compound & case & theory & change in outward dipole moment per cell from the initial surface to the transition state [e Å] & Hirshfeld (stockholder) charge of the reacting fluorine atom in the activated complex [e] & Hirshfeld (stockholder) charge of the reacting hydrogen atom in the activated complex [e] & change in outward dipole moment per cell from the initial surface to the adsorbed products [e Å] \\
\hline
F-terminated Si(100)-(2×1) (one F per dimer atom) & etch step (*O)2(*SiF)SiF + HF(g) → (*O)2SiF2 + *SiHF (HF breaking the Si-Si dimer bond; O inserted in two of its back bonds), in-plane cell area of 1.18 nm² & r2SCAN+rVV10 & 0.01 & -0.12 & 0.04 & 0.15 \\